## Mn3PSe8 [R-3m], at 300 K
r2SCAN+rVV10 results
third- to second-order force ratio F_3/F_2 in percent at classical thermal displacements: 18
% of heat-carrying phonon scattering from 4ph processes: 4
coherence contribution to lattice thermal conductivity in percent: 1

## Ag2InBS4 [I-4], at 300 K
r2SCAN results
lattice thermal conductivity along the a axis: 0.72 W/(m·K)
lattice thermal conductivity along the b axis: 0.72 W/(m·K)
c-axis phonon thermal conductivity k_ph: 0.49 W/(m·K)